Simulation summary

transition-state theory on optB88-vdW//r²SCAN+rVV10 (no better than guessing on published processes) predicts that the initial uptake of MoCl5 after the inhibitor diethyl disulfide (100 Pa; a full layer wherever it stays) on bare Mo(110) versus amorphous SiO2 with 4.1 OH per nm² (precursor at 10 Pa) (remark: r2SCAN+rVV10 missed its lab check on sticking probabilities; first steps on ideal surfaces, not a film's selectivity; one patch of a glass that a learned potential made; the slab has a lower form; this approach missed its lab check on selectivity; uptake on Mo(110) is rough; uptake on SiO2 may be too low) has a log10 of the relative uptake rate on Mo(110) versus SiO₂ at 250 °C of 0.0, a log10 of the relative uptake rate on Mo(110) versus SiO₂ at 400 °C of 0.4 and a log10 of the relative uptake rate on Mo(110) versus SiO₂ at 550 °C of 1.0.